Computed values

Task: estimate the transition-state theory on rev-vdW-DF2//r2SCAN+rVV10 result for tetrakis(dimethylamido)molybdenum adsorbed on amorphous HfO2 with 6.7 OH per 100 Å² of surface (A = 1.19 nm², P = 10 Pa) (remark: not checked against measurements; a structure isn't fully relaxed; one patch of a glass that a learned potential made).
Answer: log10 θ_mol,eq (fractional, non-reactive) at 250 °C -10.9